Simulation summary

Q: What does r²SCAN + SOC + Boltzmann transport with a constant mean free path give for CaPd3O4 (Pm-3n) (r2SCAN structure) (remark: the same calculation in r2SCAN missed its lab check; it has a gap, or nearly one, in some functional, so may be no metal)?
A: The Hall carrier density at 295 K from the absolute value of the average Hall coefficient is 1.25 ×10²² cm⁻³ and the μ_Hall/ℓ (T = 295 K, MFP ℓ in nm) is 0.370 cm² V⁻¹ s⁻¹.

Q: What does PBEsol + Boltzmann transport with a constant mean free path give for orthorhombic Pd3Si (No. 62) (r2SCAN structure, axes c < a < b) (remark: the same calculation in r2SCAN missed its lab check)?
A: The Hall carrier density at 295 K from the absolute value of the average Hall coefficient is 3.93 ×10²² cm⁻³ and the μ_Hall/ℓ (T = 295 K, MFP ℓ in nm) is 0.515 cm² V⁻¹ s⁻¹.